* the reaction CH3CNHC* → CH3CNC* + H* on Ru(0001): r2SCAN+rVV10//rev-vdW-DF2 (remark: the same calculation in rev-vdW-DF2 missed its lab check) activation barrier from the adsorbed reactant 1.26 eV
* CHNC* → HCN* + C* on Mo(111): optB88-vdW//rev-vdW-DF2 (remark: the same calculation in rev-vdW-DF2 missed its lab check) activation barrier from the adsorbed reactant 0.99 eV